First-principles data

Within HSE06, Ga on the Si site near the interface of SiO2 on Si3N4 (distance to interface 2 = 1.1 Å, in a-SiO2, nearest neighbors 1 × N, 3 × O) (remark: one site in one model; shallow levels aren't counted) is found to have a stable charge with the Fermi level at the VBM of amorphous Si3N4 of 0.00 e and a stable charge with the Fermi level at the CBM of amorphous Si3N4 of -1 e.